{"compound": "ordered GaSn₀.₅Si₀.₅S₃", "space_group": "P1, no. 1", "method": "r2SCAN+rVV10, for one domain at 0 K", "magnitude of d_33 along [001] [pC/N]": 8.1}
{"compound": "double perovskite ScCa₂SbO₆", "method": "r²SCAN", "remark": "without LO-TO splitting", "ω_max(Γ) [cm^-1]": 750}
{"compound": "magnesium silicofluoride (MgSiF₆)", "space_group": "Imma, no. 74", "method": "r2SCAN+rVV10", "total magnetic moment per atom [Bohr magnetons per atom]": 0.0}
{"compound": "calcium dioxide (CaO₂)", "space_group": "C2/c, no. 15", "method": "HSE", "electronic contribution to the dielectric constant": 2.93, "minimum optical phonon frequency at q = 0 [cm^-1]": 157, "maximum zone-center phonon frequency with LO-TO splitting [cm^-1]": 961}
{"compound": "IrCaRbH₆", "space_group": "F4̄3m, no. 216", "method": "GGA-PBEsol", "maximum longitudinal piezoelectric constant e_33 [C/m2]": 1.35, "hydrostatic piezoelectric strain constant [pC/N]": 0.0, "highest piezoelectric coupling k² for thickness-longitudinal vibration [%]": 25.8, "largest squared coupling factor of the thickness-shear mode [%]": 70.7, "largest thin-film transverse piezoelectric coefficient e31,f [C/m2]": 2.22, "maximum piezoelectric energy-harvesting FOM (e31,f)²/(ε_0ε_r) [GPa]": 26.6}
{"compound": "Sn₂Cs₃Br₉", "space_group": "P3m1, no. 156", "method": "r2SCAN+rVV10", "calculated Kane energy at the minimum direct band gap [eV]": 1.23}
{"compound": "RuBe2", "space_group": "I4/mmm", "method": "r²SCAN", "volumetric mass density [g/cm3]": 6.60, "cohesive energy per atom [eV atom⁻¹]": 4.83, "Fermi-level density of states [per eV per atom]": 0.519}
{"compound": "AlSc₂Li", "space_group": "Fm3̄m, no. 225", "method": "linear response in PBEsol", "λ": 0.20}
{"compound": "ThAc₂O₄Te", "space_group": "P4/mmm, no. 123", "method": "an optimally tuned hybrid with spin-orbit coupling", "calculated E_gap [eV]": 3.3}
{"compound": "H-lanthanum orthoborate", "space_group": "P2₁/m, no. 11", "experiment": "density = 5.12 g/cm³ (high-temperature monoclinic, X-ray density)", "method": "r²SCAN", "volumetric mass density [g/cm3]": 5.11, "ΔE vs. competing phases [meV/atom]": 16, "cohesive energy per atom [eV atom⁻¹]": 7.06}
{"compound": "CsTl2F3", "space_group": "I4/mmm", "method": "r²SCAN", "volume [Å3/atom]": 24}
{"compound": "AuLaO₃", "space_group": "Pnma, no. 62", "method": "r²SCAN", "total magnetic moment per atom [Bohr magnetons per atom]": 0.0}